First-principles data

Formula & Space group & Method & Result \\
\hline
rhombohedral Cu$_{4}$Ti$_{2}$Zn & R-3m, no. 166 & DFT (r2SCAN) & ΔE$_{f}$ -0.1 eV per atom \\
VRuIrZn & P4/nmm & DFT (r2SCAN) & mean atomic volume 13 Å3/atom \\